With HSE06, we obtain for M-type LuTaO4 in C2/c a lattice parameter along the a axis of 6.922 Å, a unit-cell edge length b of 10.87 Å and a lattice constant c of 5.029 Å.
Calculations on Y4SiSb2 in I-42d with r²SCAN yield a lattice parameter along the a axis of 8.975 Å and a lattice constant c of 9.273 Å.